Sc2O2Se (space group I4/mmm)
functional: DFT-HSE06
calculated E_g: 2.02 eV

CdCu2O3 (space group P3m1, trigonal)
functional: SevenNet-l3i5 (machine-learned potential)
second-order elastic constant C44: 7.73 GPa

YScGaN3 (space group Imm2, orthorhombic), at 10 GPa
functional: DFT-PBEsol
hole effective mass (harmonic mean over directions): 0.457 m0

rock-salt TiN (space group Fm-3m, cubic)
functional: DFT (LDA)
DOS within ~0.2 eV of E_F: 0.391 states/eV per atom
⟨v_F⟩: 7.496 10⁵ m/s

Y2HgSe4 (space group P3m1, trigonal), at 1.5 GPa
functional: MACE-MPA-0 (machine-learned potential)
atomic volume: 34.1 Å³/atom

Fe5CdO8 (space group F-43m, cubic), at 6 GPa
functional: PET-OMat-S (machine-learned potential)
atomic volume: 11.5 Å³/atom

AlCl3 (space group C2/m, monoclinic), under biaxial strain of -2% in the (001) plane
functional: PBE+D3(BJ)
remark: without LO-TO splitting
highest optical phonon frequency at Γ: 457 1/cm

SrPbZrTiO6 (space group F-43m, cubic)
functional: PW91
calculated E_g: 2.49 eV